Relaxed structures from a DFT study of SiH2Cl adsorbed on Ni-terminated δ-Ni2Si(100) (axes b < a < c) precovered with 2.9 PF3 per nm²

They can include metastable forms and reference structures, such as a clean host or a free molecule. Learned potentials proposed many of the starting structures, and made any amorphous part.

A slab (ClF9H2Ni48P3Si25), relaxed in rev-vdW-DF2 with the first 32 atoms held:
88
Lattice="10.2355 0 0 -0.551 10.2207 0 0 0 22.5" pbc="T T F"
Ni 0.311 1.679 6
Ni 7.85 4.234 6
Ni 5.154 6.789 6
Ni 2.457 9.344 6
Ni 4.737 0.949 6.646
Ni 2.041 3.504 6.646
Ni 9.58 6.059 6.646
Ni 6.883 8.614 6.646
Si 9.008 0.055 6.872
Si 6.311 2.61 6.872
Si 3.615 5.165 6.872
Si 0.918 7.72 6.872
Si 2.542 1.332 7.232
Si -0.155 3.887 7.232
Si 7.384 6.443 7.232
Si 4.687 8.998 7.232
Ni 8.507 2.226 7.459
Ni 5.81 4.782 7.459
Ni 3.114 7.337 7.459
Ni 0.417 9.892 7.459
Ni 6.777 0.401 8.104
Ni 4.081 2.956 8.104
Ni 1.384 5.511 8.104
Ni 8.923 8.067 8.104
Ni 0.762 2.154 8.508
Ni 8.3 4.709 8.508
Ni 5.604 7.264 8.508
Ni 2.907 9.819 8.508
Ni 9.268 0.329 9.154
Ni 6.571 2.884 9.154
Ni 3.874 5.439 9.154
Ni 1.178 7.994 9.154
Si 4.999 1.225 9.334
Si 2.302 3.778 9.314
Si 9.839 6.335 9.313
Si 7.14 8.89 9.32
Si 3.363 7.601 9.711
Si 8.737 2.468 9.786
Si 6.02 5.019 9.796
Si 0.653 10.129 9.783
Ni 2.774 1.577 9.923
Ni 0.096 4.161 9.905
Ni 7.613 6.688 9.902
Ni 4.927 9.25 9.926
Ni 7.188 0.831 10.568
Ni 4.482 3.377 10.574
Ni 1.909 6.025 10.646
Ni 9.33 8.512 10.559
Ni 0.348 1.709 11.049
Ni 7.858 4.25 11.028
Ni 5.081 6.822 11.064
Ni 2.514 9.3 11.07
Ni 2.021 3.516 11.539
Ni 6.861 8.585 11.549
Ni 4.712 0.926 11.558
Ni 9.508 6.014 11.552
Si 0.911 7.692 11.993
Si 2.528 1.328 12.237
Ni 8.474 2.199 12.24
Si 6.231 2.536 12.223
Si -0.17 3.817 12.189
Ni 5.775 4.75 12.239
Si 3.547 5.119 12.2
Si 7.288 6.441 12.196
Si 4.684 8.996 12.24
Ni 0.404 9.876 12.241
Si 8.4 10.207 12.154
Ni 3.117 7.337 12.658
Ni 8.908 8.008 12.942
Ni 6.78 0.377 12.977
Ni 4.029 2.946 12.969
Ni 1.268 5.471 12.976
Si 9.598 6.157 13.963
H 0.865 5.876 14.521
H 9.392 7.718 14.482
P 3.518 7.516 14.7
P 7.146 0.547 15.024
P 3.786 2.979 15.03
F 5.013 7.344 15.174
Cl 8.453 5.03 15.266
F 3.167 8.873 15.421
F 8.606 0.234 15.543
F 2.359 3.332 15.608
F 6.988 1.97 15.695
F 2.873 6.545 15.767
F 4.036 1.664 15.867
F 4.633 3.976 15.91
F 5.811 9.932 16.106

A slab (ClF9H2Ni48P3Si25), relaxed in rev-vdW-DF2 with the first 32 atoms held:
88
Lattice="10.2355 0 0 -0.551 10.2207 0 0 0 22.5" pbc="T T F"
Ni 0.311 1.679 6
Ni 7.85 4.234 6
Ni 5.154 6.789 6
Ni 2.457 9.344 6
Ni 4.737 0.949 6.646
Ni 2.041 3.504 6.646
Ni 9.58 6.059 6.646
Ni 6.883 8.614 6.646
Si 9.008 0.055 6.872
Si 6.311 2.61 6.872
Si 3.615 5.165 6.872
Si 0.918 7.72 6.872
Si 2.542 1.332 7.232
Si -0.155 3.887 7.232
Si 7.384 6.443 7.232
Si 4.687 8.998 7.232
Ni 8.507 2.226 7.459
Ni 5.81 4.782 7.459
Ni 3.114 7.337 7.459
Ni 0.417 9.892 7.459
Ni 6.777 0.401 8.104
Ni 4.081 2.956 8.104
Ni 1.384 5.511 8.104
Ni 8.923 8.067 8.104
Ni 0.762 2.154 8.508
Ni 8.3 4.709 8.508
Ni 5.604 7.264 8.508
Ni 2.907 9.819 8.508
Ni 9.268 0.329 9.154
Ni 6.571 2.884 9.154
Ni 3.874 5.439 9.154
Ni 1.178 7.994 9.154
Si 4.999 1.228 9.336
Si 2.301 3.774 9.314
Si 9.84 6.332 9.31
Si 7.144 8.891 9.313
Si 0.667 10.156 9.711
Si 8.731 2.444 9.802
Si 6.04 5.022 9.787
Si 3.339 7.585 9.78
Ni 2.778 1.585 9.927
Ni 0.075 4.127 9.9
Ni 7.643 6.708 9.902
Ni 4.922 9.246 9.915
Ni 7.172 0.826 10.582
Ni 4.486 3.388 10.568
Ni 1.807 5.938 10.554
Ni 9.404 8.623 10.647
Ni 7.868 4.237 11.03
Ni 5.183 6.827 11.048
Ni 0.343 1.594 11.083
Ni 2.415 9.397 11.064
Ni 2.002 3.482 11.539
Ni 9.532 5.987 11.548
Ni 6.9 8.595 11.537
Ni 4.71 0.927 11.561
Si 0.89 7.71 11.97
Si 3.546 5.104 12.144
Si 2.529 1.329 12.242
Si -0.16 3.791 12.193
Ni 5.786 4.744 12.231
Si 7.314 6.425 12.185
Ni 3.096 7.32 12.236
Si 4.68 8.979 12.215
Si 8.414 10.204 12.215
Ni 8.468 2.185 12.254
Si 6.233 2.518 12.271
Ni 0.429 9.889 12.667
Ni 1.321 5.499 12.935
Ni 6.756 0.332 12.976
Ni 4.039 2.962 12.97
Ni 8.895 7.949 12.982
Si 9.67 6.078 13.96
H 1.005 5.962 14.474
H 9.303 7.57 14.526
P 0.624 9.996 14.746
P 3.988 3.39 15.008
P 6.092 10.179 15.019
Cl 8.606 4.882 15.273
F 1.91 0.991 15.442
F 4.826 4.634 15.507
F 1.403 8.839 15.486
F 6.816 8.893 15.58
F 2.615 3.776 15.684
F 4.674 9.91 15.659
F 9.567 10.03 15.653
F 7.184 0.999 16.072
F 4.488 2.357 16.089

A slab (ClF9H2Ni48P3Si25), relaxed in rev-vdW-DF2 with the first 32 atoms held:
88
Lattice="10.2355 0 0 -0.551 10.2207 0 0 0 22.5" pbc="T T F"
Ni 0.311 1.679 6
Ni 7.85 4.234 6
Ni 5.154 6.789 6
Ni 2.457 9.344 6
Ni 4.737 0.949 6.646
Ni 2.041 3.504 6.646
Ni 9.58 6.059 6.646
Ni 6.883 8.614 6.646
Si 9.008 0.055 6.872
Si 6.311 2.61 6.872
Si 3.615 5.165 6.872
Si 0.918 7.72 6.872
Si 2.542 1.332 7.232
Si -0.155 3.887 7.232
Si 7.384 6.443 7.232
Si 4.687 8.998 7.232
Ni 8.507 2.226 7.459
Ni 5.81 4.782 7.459
Ni 3.114 7.337 7.459
Ni 0.417 9.892 7.459
Ni 6.777 0.401 8.104
Ni 4.081 2.956 8.104
Ni 1.384 5.511 8.104
Ni 8.923 8.067 8.104
Ni 0.762 2.154 8.508
Ni 8.3 4.709 8.508
Ni 5.604 7.264 8.508
Ni 2.907 9.819 8.508
Ni 9.268 0.329 9.154
Ni 6.571 2.884 9.154
Ni 3.874 5.439 9.154
Ni 1.178 7.994 9.154
Si 4.998 1.22 9.325
Si 2.305 3.775 9.314
Si 9.839 6.335 9.304
Si 7.143 8.891 9.332
Si 3.363 7.6 9.712
Si 8.738 2.47 9.785
Si 6.032 5.029 9.78
Si 0.644 10.115 9.798
Ni 2.773 1.571 9.911
Ni 0.111 4.153 9.9
Ni 7.615 6.688 9.918
Ni 4.926 9.249 9.927
Ni 7.186 0.834 10.565
Ni 4.501 3.378 10.566
Ni 1.871 6.06 10.647
Ni 9.322 8.491 10.573
Ni 0.333 1.695 11.036
Ni 7.883 4.275 11.042
Ni 5.104 6.845 11.068
Ni 2.495 9.27 11.07
Ni 9.593 6.046 11.524
Ni 4.704 0.919 11.556
Ni 2.024 3.441 11.554
Ni 6.862 8.586 11.555
Si 3.586 5.164 12.007
Si 6.239 2.542 12.135
Si 2.543 1.248 12.214
Ni 8.479 2.193 12.24
Si 10.005 3.87 12.166
Ni 5.8 4.764 12.218
Si 7.379 6.428 12.229
Si 0.876 7.649 12.209
Si 4.685 8.993 12.247
Ni 0.389 9.856 12.24
Si 8.392 10.192 12.212
Ni 3.115 7.337 12.669
Ni 6.762 0.4 12.972
Ni 4.007 2.956 12.966
Ni 1.342 5.391 12.968
Ni 8.912 8.01 12.966
Si 2.003 3.52 14.015
H 1.494 5.016 14.525
P 3.343 7.68 14.716
H 1.138 2.569 14.762
P 6.999 0.776 15.007
P 8.956 7.698 15.019
Cl 3.85 3.458 15.217
F 3.051 9.136 15.248
F 4.762 7.448 15.364
F 6.782 2.257 15.52
F 9.305 6.25 15.544
F 8.431 0.559 15.647
F 2.496 6.906 15.8
F 7.65 7.92 15.876
F -0.267 8.504 15.922
F 6.151 0.046 16.119

A slab (ClF9H2Ni48P3Si25), relaxed in rev-vdW-DF2 with the first 32 atoms held:
88
Lattice="10.2355 0 0 -0.551 10.2207 0 0 0 22.5" pbc="T T F"
Ni 0.311 1.679 6
Ni 7.85 4.234 6
Ni 5.154 6.789 6
Ni 2.457 9.344 6
Ni 4.737 0.949 6.646
Ni 2.041 3.504 6.646
Ni 9.58 6.059 6.646
Ni 6.883 8.614 6.646
Si 9.008 0.055 6.872
Si 6.311 2.61 6.872
Si 3.615 5.165 6.872
Si 0.918 7.72 6.872
Si 2.542 1.332 7.232
Si -0.155 3.887 7.232
Si 7.384 6.443 7.232
Si 4.687 8.998 7.232
Ni 8.507 2.226 7.459
Ni 5.81 4.782 7.459
Ni 3.114 7.337 7.459
Ni 0.417 9.892 7.459
Ni 6.777 0.401 8.104
Ni 4.081 2.956 8.104
Ni 1.384 5.511 8.104
Ni 8.923 8.067 8.104
Ni 0.762 2.154 8.508
Ni 8.3 4.709 8.508
Ni 5.604 7.264 8.508
Ni 2.907 9.819 8.508
Ni 9.268 0.329 9.154
Ni 6.571 2.884 9.154
Ni 3.874 5.439 9.154
Ni 1.178 7.994 9.154
Si 5 1.238 9.324
Si 2.299 3.779 9.336
Si 9.838 6.328 9.329
Si 7.145 8.884 9.283
Si 8.749 2.48 9.702
Si 6.037 4.995 9.816
Si 3.358 7.589 9.771
Si 0.645 10.146 9.775
Ni 2.77 1.585 9.92
Ni 0.073 4.139 9.929
Ni 7.612 6.672 9.907
Ni 4.957 9.283 9.893
Ni 9.333 8.507 10.527
Ni 4.462 3.395 10.584
Ni 1.818 5.936 10.553
Ni 7.279 0.959 10.721
Ni 2.52 9.404 11.041
Ni 0.239 1.705 11.061
Ni 7.857 4.074 11.121
Ni 5.177 6.819 11.054
Ni 4.75 0.963 11.542
Ni 6.888 8.607 11.502
Ni 1.992 3.482 11.569
Ni 9.467 5.981 11.574
Si 0.889 7.696 11.875
Si 8.95 0.005 12.137
Si 2.536 1.329 12.238
Si -0.195 3.814 12.22
Si 3.529 5.09 12.219
Si 7.289 6.442 12.212
Ni 3.084 7.311 12.246
Si 4.663 8.972 12.153
Ni 0.41 9.882 12.213
Si 6.274 2.522 12.328
Ni 5.771 4.746 12.261
Ni 8.534 2.175 12.77
Ni 1.283 5.519 12.932
Ni 8.91 8.047 12.899
Ni 4.046 2.93 12.986
Ni 6.705 0.26 13.052
Si 9.706 6.29 13.979
H 9.516 7.892 14.393
H 1.041 6.057 14.46
P 9.165 2.009 14.766
P 5.706 9.755 14.965
P 3.961 3.015 15.063
F 5.902 8.204 15.201
F 9.585 0.581 15.302
F 0.234 2.76 15.252
F 4.195 9.855 15.428
Cl 8.586 5.388 15.462
F 3.542 4.371 15.754
F 2.996 2.057 15.861
F 8.211 2.415 15.945
F 5.276 2.743 15.897
F 6.916 0.022 16.312

A slab (ClF9H2Ni48P3Si25), relaxed in rev-vdW-DF2 with the first 32 atoms held:
88
Lattice="10.2355 0 0 -0.551 10.2207 0 0 0 22.5" pbc="T T F"
Ni 0.311 1.679 6
Ni 7.85 4.234 6
Ni 5.154 6.789 6
Ni 2.457 9.344 6
Ni 4.737 0.949 6.646
Ni 2.041 3.504 6.646
Ni 9.58 6.059 6.646
Ni 6.883 8.614 6.646
Si 9.008 0.055 6.872
Si 6.311 2.61 6.872
Si 3.615 5.165 6.872
Si 0.918 7.72 6.872
Si 2.542 1.332 7.232
Si -0.155 3.887 7.232
Si 7.384 6.443 7.232
Si 4.687 8.998 7.232
Ni 8.507 2.226 7.459
Ni 5.81 4.782 7.459
Ni 3.114 7.337 7.459
Ni 0.417 9.892 7.459
Ni 6.777 0.401 8.104
Ni 4.081 2.956 8.104
Ni 1.384 5.511 8.104
Ni 8.923 8.067 8.104
Ni 0.762 2.154 8.508
Ni 8.3 4.709 8.508
Ni 5.604 7.264 8.508
Ni 2.907 9.819 8.508
Ni 9.268 0.329 9.154
Ni 6.571 2.884 9.154
Ni 3.874 5.439 9.154
Ni 1.178 7.994 9.154
Si 5 1.236 9.318
Si 2.301 3.777 9.322
Si 9.836 6.333 9.32
Si 7.148 8.886 9.297
Si 8.747 2.479 9.708
Si 6.036 4.998 9.811
Si 3.357 7.588 9.774
Si 0.642 10.139 9.777
Ni 2.77 1.579 9.914
Ni 0.074 4.145 9.911
Ni 7.612 6.674 9.91
Ni 4.956 9.283 9.893
Ni 4.464 3.395 10.58
Ni 1.811 5.941 10.55
Ni 9.328 8.503 10.553
Ni 7.281 0.949 10.716
Ni 5.184 6.824 11.05
Ni 2.517 9.396 11.047
Ni 0.241 1.701 11.059
Ni 7.858 4.098 11.11
Ni 4.744 0.962 11.532
Ni 1.998 3.476 11.547
Ni 6.885 8.603 11.519
Ni 9.48 6.007 11.563
Si 0.896 7.692 11.928
Si 2.534 1.325 12.23
Si -0.19 3.812 12.177
Si 3.528 5.084 12.214
Si 7.3 6.434 12.22
Si 4.662 8.974 12.157
Ni 0.402 9.882 12.211
Si 8.39 10.213 12.168
Si 6.269 2.529 12.306
Ni 5.768 4.748 12.257
Ni 3.094 7.304 12.25
Ni 8.531 2.184 12.743
Ni 1.288 5.507 12.915
Ni 8.922 8.005 12.946
Ni 6.691 0.281 13.046
Ni 4.042 2.925 12.98
Si 9.68 6.096 14.021
H 1.025 5.762 14.481
P 9.077 2.192 14.761
H 8.8 5.22 14.836
P 5.671 9.842 14.974
P 3.886 3.018 15.052
F 0.158 2.935 15.24
Cl 9.488 7.962 15.176
F 5.941 8.319 15.301
F 4.143 9.883 15.387
F 9.393 0.822 15.479
F 3.454 4.375 15.73
F 2.885 2.067 15.815
F 8.093 2.804 15.828
F 5.167 2.736 15.933
F 6.806 0.224 16.31

A slab (F9Ni48P3Si24), relaxed in rev-vdW-DF2 with the first 32 atoms held:
84
Lattice="10.2355 0 0 -0.551 10.2207 0 0 0 22.5" pbc="T T F"
Ni 0.311 1.679 6
Ni 7.85 4.234 6
Ni 5.154 6.789 6
Ni 2.457 9.344 6
Ni 4.737 0.949 6.646
Ni 2.041 3.504 6.646
Ni 9.58 6.059 6.646
Ni 6.883 8.614 6.646
Si 9.008 0.055 6.872
Si 6.311 2.61 6.872
Si 3.615 5.165 6.872
Si 0.918 7.72 6.872
Si 2.542 1.332 7.232
Si -0.155 3.887 7.232
Si 7.384 6.443 7.232
Si 4.687 8.998 7.232
Ni 8.507 2.226 7.459
Ni 5.81 4.782 7.459
Ni 3.114 7.337 7.459
Ni 0.417 9.892 7.459
Ni 6.777 0.401 8.104
Ni 4.081 2.956 8.104
Ni 1.384 5.511 8.104
Ni 8.923 8.067 8.104
Ni 0.762 2.154 8.508
Ni 8.3 4.709 8.508
Ni 5.604 7.264 8.508
Ni 2.907 9.819 8.508
Ni 9.268 0.329 9.154
Ni 6.571 2.884 9.154
Ni 3.874 5.439 9.154
Ni 1.178 7.994 9.154
Si 5.002 1.221 9.331
Si 2.298 3.78 9.312
Si 9.837 6.333 9.333
Si 7.144 8.886 9.33
Si 3.363 7.6 9.723
Si 8.733 2.468 9.792
Si 6.028 5.016 9.799
Si 0.651 10.129 9.788
Ni 2.775 1.573 9.915
Ni 0.093 4.153 9.912
Ni 7.61 6.684 9.925
Ni 4.925 9.245 9.928
Ni 9.339 8.507 10.526
Ni 7.186 0.822 10.569
Ni 4.485 3.368 10.568
Ni 1.877 6.06 10.606
Ni 0.343 1.72 11.048
Ni 7.888 4.272 11.037
Ni 5.091 6.814 11.068
Ni 2.494 9.281 11.072
Ni 2.016 3.486 11.525
Ni 4.702 0.909 11.553
Ni 9.556 6.032 11.561
Ni 6.842 8.564 11.55
Si 3.549 5.107 12.141
Si 2.523 1.31 12.227
Ni 8.472 2.201 12.226
Si 6.225 2.522 12.229
Si -0.179 3.861 12.237
Ni 5.789 4.743 12.221
Si 0.859 7.651 12.194
Si 4.669 8.975 12.25
Ni 0.39 9.867 12.217
Si 8.39 10.197 12.158
Si 7.358 6.414 12.257
Ni 3.108 7.32 12.629
Ni 1.325 5.446 12.899
Ni 8.889 8.023 12.867
Ni 6.766 0.358 12.964
Ni 4.022 2.939 12.954
P 3.18 7.42 14.696
P 7.047 0.373 15.023
P 3.751 2.968 15.008
F 4.541 7.122 15.43
F 2.792 8.766 15.416
F 2.312 3.323 15.559
F 2.265 6.452 15.56
F 7.865 10.034 15.586
F 7.052 1.758 15.786
F 3.984 1.653 15.851
F 4.579 3.964 15.908
F 5.538 9.81 16
